PBEsol ΔSCF on r²SCAN+rVV10 geometries gives an Al atom (in AlCl2; bonded to 2 Cl, and to 3 Ta of the surface) of the adsorbed product of the step AlCl3 → AlCl2* + Cl* on clean Ta(110) (surface coverage 0.81 nm⁻²) (remark: its lab check passed, but had no case like this; its calibration, in a metal, may not carry over; the product may have lower forms) an Al 2p3/2 core-level binding energy (CLBE, Fermi-level reference, aligned to one measured peak) of 73.37 eV.
DFT (r2SCAN) predicts that diffusion of the pair of substitutional Ni and a vacancy on Cu sites along the (211) twin boundary in θ-CuAl2 (remark: not checked against measurements; a path might leave an antisite behind; may depend on the cell's width; a lower path may exist) has a migration activation energy Ea,m parallel to [011̄] of 1.95 eV, an in-plane hopping barrier perpendicular to [011̄] of 1.95 eV, a lowest-direction migration energy relative to bulk of 0.43 eV and a migration barrier in the easiest direction minus the bulk's, plus the segregation energy of -0.07 eV.
r²SCAN+rVV10 predicts that the band of the Ge-Si stretch of SiH3 bonded to Ge (mixed with the motion of the slab's own bonds; one mode per cell) at the reacting site after the step SiH3CH3(g) → SiH3* + CH3* (at the two atoms of one dimer (bare Si and bare Ge)) on Si(001)-2×1 with adsorbed H on all spectator sites (in-plane cell area of 2.4 nm²) (remark: the product may have lower forms) has a bond length averaged over the stretching bonds of 2.371 angstrom and a Cartesian IFC between the bonded atoms in the bond direction of 8.5 eV/Å².
HSE06 on r²SCAN geometries gives Tl-doped 4H-SiC (P6₃mc, 1.3×10²¹ cm⁻³, 2.78% of C sites substituted) (uncharged dopants in a regular array, each on a hexagonal site next to 4 silicon atoms, r2SCAN lattice as before doping, 3m symmetry at the dopant, SOC ignored) (remark: not checked against measurements; another form is close in energy, and other methods may prefer it) a calculated majority-channel Tl p gap-level centroid, E − E_VBM of 1.17 eV, a calculated bottom of the majority-spin Tl p level in the gap above the valence band edge of 1.01 eV, a calculated E_top of the majority-spin Tl p gap level − E_VBM of 1.34 eV, an electron occupancy of the spin-up (majority) Tl p level in the gap of 100 % and a fraction of the majority-spin Tl p in-gap state localized on Tl of 33 %.
hybrid DFT (HSE06) predicts that Be on Zr's site in monoclinic ZrO2 in P21/c (net spin 0 μB at charge 0 and 1 μB at charge -1, in a metastable form at charge -1) (remark: it has rearranged away from the named sites; the same atoms are lower as another defect; one charge is never the lowest (negative U); one vibration describes it poorly; the host also self-traps holes; such barriers missed their lab check, and real ones can be far lower) has a classical h⁺ capture barrier (CCD curve crossing, q_initial = -1) of 0.67 eV.
HSE06-D3(BJ)//r²SCAN+rVV10 predicts that the reaction O-H* + NbCl5 → O-NbCl4* + HCl (first ligand exchange) on monoclinic HfO₂(1̄11) hydroxylated to 2.3 terminal OH/nm² and 2.3 bridging OH/nm² (in-plane supercell area of 1.31 nm²) (remark: r2SCAN+rVV10 missed its lab check on barriers; a surface atom is also pulled from its site; other bonds change too; the path ends above the lowest product, and the step's own rise may be far lower; the saddle covers only part of the step) has an effective barrier with desorption included (largest climb from any state to a later one along the reaction path) of 1.44 eV.
transition-state theory on HSE06-D3(BJ)//r²SCAN+rVV10 gives the etch step (*Ge)2(*GeH)GeBr + HBr(g) → (*Ge)2GeBr2 + *GeH2 (HBr breaking the Ge-Ge dimer bond) on Ge(100)-(2×1), with one H on each dimer atom (1.28 nm² cell) (remark: r2SCAN+rVV10 missed its lab check on barriers) a log10(r/s⁻¹) for barrier crossing per vacant site from the gas at 1 Torr and 25 °C of -14.9, a log10(r/s⁻¹) for barrier crossing per vacant site from the gas at 1 Torr and 250 °C of -7.2, a log10(r/s⁻¹) for barrier crossing per vacant site from the gas at 1 Torr and 600 °C of -3.0, a log₁₀[k(25 °C)/s⁻¹] for reaction from the adsorbed complex of -9.8, a log₁₀[k(250 °C)/s⁻¹] for reaction from the adsorbed complex of -0.1 and a log₁₀[k(600 °C)/s⁻¹] for reaction from the adsorbed complex of 5.0.
r²SCAN+rVV10 gives the reaction C-C + HBr → C-Br + H-C of one molecule with one C-C bond in amorphous C₉₆H₅₄ (a-C:H, [H] = 36 at.%) (in the reacted configuration of a chosen 1.58 Å C–C bond whose attacked C is bonded to 2 H and 2 C and whose leaving C is bonded to 1 H and 3 C at 101°, 106° and 113° to it) (remark: the glass is a bond-switching model) a Bader atomic charge Q of the attacked carbon centre of -0.03 e, a QTAIM charge of the leaving C atom of 0.00 e, a QTAIM charge of the molecule's Br atom of -0.17 e and a net atomic charge of the transferred H from Bader analysis of 0.02 e.
PBEsol at r²SCAN's lattice predicts that B on As's site in zinc-blende GaAs in F-43m (charge -2, Td symmetry) has an average distance between the defect B and its 4 neighbouring Ga atoms in a supercell of 64 lattice sites sampled at a single k-point of 2.082 angstrom.
HSE06 on r²SCAN geometries predicts that α-Ga2O3 (R-3c) with Cl on 4.17% of the O sites (2.6×10²¹ cm⁻³) (periodic array of neutral dopants, at the undoped r2SCAN lattice, no spin-orbit coupling) (remark: not checked against measurements) has an EF − EC (rigid-band approximation, undoped host at the same electron concentration) of 1.841 eV and a Fermi-level DOS of the undoped crystal in the rigid-band approximation (RBA) at the same electron density n of 2.9e+21 per eV per cm³.
B2GP-PLYP-D3(BJ)//ωB97X-D3(BJ) predicts that the gas-phase ion-pair formation e⁻ + Co(CO)2(NO)(thf) → Co(CO)(NO)(thf)⁻ (as loosely held pieces) + CO⁺ + e⁻ (thf: tetrahydrofuran) (remark: not checked against measurements) has a thermodynamic energy threshold E_thr at 0 K of 14.58 eV.
ωB97X-D3(BJ) predicts that the reactant complex of the gas-phase protolysis CoCl2 + (CH3)2NNH2 → Co(CH3N(CH3)NH)Cl + HCl (quartet) has an entropy difference ΔS vs. free reactants (298 K, 1 bar) of -149.0 J/(mol K), a q_Hirshfeld (first reactant fragment) of -0.26 e and an integrated spin density on the atoms of reactant 1 of 2.91.